DFT results

Q: What does r2SCAN meta-GGA give for BaCaCuGe2Si (Fmmm)?
A: The free-carrier plasma frequency is 1.78 eV, the RMS Fermi velocity is 4.33 ×10⁵ m/s, the ρλ is 69.3 ×10⁻¹⁶ Ω m², the lowest free-carrier plasma energy is 1.39 eV, the ω_p,max is 2.04 eV and the product of bulk resistivity and mean free path (ρ_0λ) along the optimal axis is 53.1 ×10⁻¹⁶ Ω m².

Task: estimate the r2SCAN meta-GGA result for YMg3Cu3 (P63/m).
Answer: free-carrier plasma frequency 4.25 eV, RMS Fermi velocity 5.34 ×10⁵ m/s, ρλ 15.6 ×10⁻¹⁶ Ω m², lowest free-carrier plasma energy 3.76 eV, ω_p,max 5.07 eV and product of bulk resistivity and mean free path (ρ_0λ) along the optimal axis 11.2 ×10⁻¹⁶ Ω m²